First-principles data

Within r2SCAN, the (0001) surface of hexagonal WSi2 (space group P6222) (ending in WSi2 over WSi2) is found to have a mean in-plane tensile surface stress of 1.1 N/m.

F₆HfIn₂ (space group C2/m, #12) was studied in r²SCAN+rVV10, where its formation energy relative to the convex hull equals 63 meV atom⁻¹, its cohesive energy per atom equals 4.99 eV atom⁻¹, its density equals 5.33 g/cm³ and its formation energy with SOC equals -3.064 eV atom⁻¹.

Within r²SCAN+rVV10, the (01-15) surface of Bi2Ge3Te6 (space group R3m) (ending in half a plane of Ge over Ge, Te, Te, Bi and Te and, on the other side, ending in half a plane of Ge over Te, Te, Bi and Ge) is found to have an average surface formation energy of 0.45 J m-2 and a mean tensile surface stress τ (in-plane average) of 0.4 N/m.

a (10-1)-oriented F₆RhSr surface (space group P-1, #2) (F termination above F, F and SrRh) was studied in r2SCAN, where its occupied surface-state energy relative to the VBM equals 0.31 eV and its mean in-plane tensile surface stress equals 1.1 N/m.

Within r²SCAN+rVV10, the (010) surface of CdZn4Te4Se (space group Imm2) (ending in Te over Zn and CdSe, from the bulk band edges) is found to have a CBM depth below vacuum of 3.90 eV.

a (100)-oriented Ca₃O₁₂Ti₄Y surface (space group Pm, #6) (2 O termination above O, CaYTi₂, O, 2 O, 2 O and O and, on the other side, 2 O termination above O) was studied in r2SCAN, where its average surface formation energy equals 1.35 J m-2 and its mean tensile surface stress τ (in-plane average) equals 2.1 N/m.

Within r2SCAN, HfTa3C4 (space group Pm-3m) is found to have a V/N of 11.4 Å³/atom.

A vacant S site (Va_S) in olivine-type calcium thiosilicate (8d site (0.17, 0.54, 0.27)) was studied in HSE06 (remark: further charges may be stable), where its E(2+/+) - E_VBM equals 1.59 eV, its E_CBM - E(2+/+) equals 2.66 eV, its E(+/0) - E_VBM equals 1.85 eV and its E_CBM - E(+/0) equals 2.41 eV.

Within r2SCAN, a (101)-oriented GeLi surface (space group I4₁/a, #88) (Ge termination above 2 Li and, on the other side, Li termination above Li, Ge and Ge) is found to have an average surface formation energy of 0.67 J m-2 and a mean tensile surface stress τ (in-plane average) of 0.6 N/m.

a (010)-oriented Ba₄MnO₈Ta surface (space group Cmmm, #65) (Ba₂O₂ termination above MnTaO₄) was studied in r²SCAN+U, where its out-of-plane displacement of outer barium atoms (positive away from the slab centre) equals -0.01 angstrom and its out-of-plane displacement of outer oxygen atoms (positive away from the slab centre) equals -0.02 angstrom.

a (001)-oriented scheelite calcium tungsten oxide surface (2 O termination above CaW, from the bulk band edges) was studied in r2SCAN, where its CBM depth below vacuum equals 3.31 eV.

Cl₂Se₂Y (space group C2/m, #12) was studied in r²SCAN+rVV10, where its electron affinity of the monolayer equals 4.85 eV, its layer thickness between outermost atomic planes equals 3.78 angstrom, its bulk interlayer spacing equals 6.33 angstrom and its distance of closest approach between atoms of different layers equals 3.51 angstrom.

Within HSE06, C replacing O paired with F replacing O (C_O–F_O) in monoclinic zirconium oxide (remark: C_O–F_O(+7) may not be converged) is found to have an E(7+/5+) - E_VBM of 2.22 eV and an E_CBM - E(7+/5+) of 2.99 eV.

Within PBE0, O replacing N paired with a Si-on-N antisite (O_N–Si_N) in β-trisilicon tetranitride (remark: some electrons of O_N–Si_N(-4) may be the host's own; O_N–Si_N(-4) may not be converged; the host may rearrange around O_N(-3); some electrons of O_N(-3) may be the host's own) is found to have a binding energy Eb (O_N′′′ + Si_N′ -> (O_N-Si_N)′′′′, positive if bound) of 0.08 eV.

a (10-11)-oriented CrN₂Sc surface (space group R-3m, #166) (a half layer of Sc termination above N) was studied in r2SCAN, where its surface energy per unit area equals 2.70 J m-2.

Within r2SCAN, a neutral vacant S site (Va_S) in AgBaErS₃ (space group C2/m, #12) (Wyck. 2d, frac. coords [0, 0.5, 0.5], S-rich regime) is found to have a defect formation energy (no ionic relaxation) of 3.91 eV and a change in total magnetization ΔM (4f moments not counted) of 0.0 μ_B.

Ba replacing Rb (Ba_Rb) in Hg₂Rb₂SnTe₄ (space group C2/m, #12) (at the allowed chemical potentials that minimize its formation energy) was studied in r²SCAN+rVV10 with HSE06 band edges, where its formation energy with the Fermi level at midgap equals 0.44 eV.

a (001)-oriented AsO₁₀V₃ surface (space group P-4m2, #115) (5 O termination above V, from the bulk band edges) was studied in HSE06, where its IP equals 8.69 eV.

Within r2SCAN, a (20-23)-oriented SmTlZn surface (space group P6₃/mmc, #194) (a half layer of Zn termination above Tl) is found to have a work function of 3.79 eV.

Within HSE06, Fe replacing Ga paired with S replacing N (Fe_Ga–S_N) in wurtzite gallium(III) nitride is found to have a total magnetic moment in charge state +1 of 5 μ_B and a total magnetic moment in charge state 0 of 4 μ_B.

Within r²SCAN+rVV10 with HSE06 band edges, Cd on Te's site in CdMoTeO6 (space group P-421m) is found to have an E(2+/+) - E_VBM of 0.75 eV, an E_CBM - E(2+/+) of 3.57 eV, an E(+/0) - E_VBM of 1.53 eV, an E_CBM - E(+/0) of 2.79 eV, an E(0/2−) - E_VBM of 1.72 eV and an E_CBM - E(0/2−) of 2.60 eV.

Within r2SCAN, a (0001)-oriented AsGePZn surface (space group R3m, #160) (Zn termination above P and, on the other side, As termination above Ge) is found to have an average surface formation energy of 0.40 J m-2 and a mean tensile surface stress τ (in-plane average) of 0.3 N/m.

a (0001)-oriented Ba₃C₃N₃Rh surface (space group P6₃/m, #176) (Ba3C3N3Rh termination above Ba3C3N3Rh) was studied in r2SCAN, where its out-of-plane displacement of outer barium atoms (positive away from the slab centre) equals -0.07 angstrom, its out-of-plane displacement of outer rhodium atoms (positive away from the slab centre) equals -0.20 angstrom, its out-of-plane displacement of outer carbon atoms (positive away from the slab centre) equals 0.00 angstrom and its out-of-plane displacement of outer nitrogen atoms (positive away from the slab centre) equals -0.01 angstrom.

Within r2SCAN, the (001) surface of Ba3Al2Sn2 (space group Immm) (ending in Ba over Sn) is found to have an out-of-plane displacement of outer barium atoms (positive away from the slab centre) of -0.02 angstrom.

Within r²SCAN+rVV10, a (10-1)-oriented AgO₈S₂Se surface (space group C2/m, #12) (O termination above 2 O) is found to have a mean in-plane tensile surface stress of -0.2 N/m.

Dilute vanadium replacing Ti in rock-salt titanium mononitride was studied in r2SCAN, where its enthalpy of solution at saturation equals 0.16 eV, its misfit volume ΔV equals -0.8 Å³ per solute atom and its impurity magnetic moment equals 1.4 μ_B.

Zn replacing Al paired with Zn replacing Al (Zn_Al–Zn_Al) in corundum (aluminium oxide) was studied in HSE06, where its binding energy Eb (Zn_Al• + Zn_Al• -> (Zn_Al-Zn_Al)••, positive if bound) equals -0.10 eV, its binding energy Eb (Zn_Al× + Zn_Al• -> (Zn_Al-Zn_Al)•, positive if bound) equals 0.22 eV, its binding energy Eb (Zn_Al× + Zn_Al× -> (Zn_Al-Zn_Al)×, positive if bound) equals 0.24 eV, its binding energy Eb (Zn_Al′ + Zn_Al× -> (Zn_Al-Zn_Al)′, positive if bound) equals 0.24 eV and its binding energy Eb (Zn_Al′ + Zn_Al′ -> (Zn_Al-Zn_Al)′′, positive if bound) equals -0.46 eV.

Within r2SCAN, a (100)-oriented Heusler MnRu₂Si surface (MnSi termination above 2 Ru and, on the other side, 2 Ru termination above MnSi) is found to have an average surface formation energy of 2.81 J m-2 and a mean tensile surface stress τ (in-plane average) of 2.0 N/m.

A Fe interstitial defect (Feᵢ) in rhombohedral aluminum trifluoride was studied in HSE06, where its ZPL energy for hole capture by the +1 charge state equals 6.20 eV, its relaxation energy E_rel (hole capture, initial charge +1) equals 1.45 eV, its mean phonon energy of the q → q + 1 hole-capture transition with q = +1 equals 69 meV, its Huang–Rhys factor (lower bound) for hole capture in the +1 charge state equals 21.0, its classical barrier for nonradiative hole capture in charge state +1 equals 3.88 eV and its Eem (radiative h⁺ capture, initial charge +1) equals 4.74 eV.

Within HSE06, a H interstitial defect (Hᵢ) in skippenite (Bi₂Se₂Te) is found to have an E(+/−) - E_VBM of 1.02 eV and an E_CBM - E(+/−) of 0.18 eV.

Within r2SCAN, Ga replacing In paired with a H interstitial defect (Ga_In–Hᵢ) in bixbyite indium sesquioxide is found to have a binding energy Eb (Ga_In× + Hᵢ• -> (Ga_In-Hᵢ)•, positive if bound) of 0.23 eV.

As vacancy in As2TeSe2 (space group C2/m) (site 4i at 0.12 0 0.43) was studied in r²SCAN+rVV10 with HSE06 band edges (remark: The perfect crystal gains by a distortion that a defect or a carrier set off in another calculation, so it is probably unstable at 0 K, and these numbers are for the undistorted form; From another starting structure this defect rearranged the whole cell, so a lower form exists, its energies are upper limits, and its levels may be wrong), where its ZPL energy for hole capture by the 0 charge state equals 0.75 eV, its relaxation energy E_rel (hole capture, initial charge 0) equals 0.56 eV, its mean phonon energy of the q → q + 1 hole-capture transition with q = 0 equals 8 meV, its Huang–Rhys factor (lower bound) for hole capture in the 0 charge state equals 74.1 and its classical barrier for nonradiative hole capture in charge state 0 equals 0.02 eV.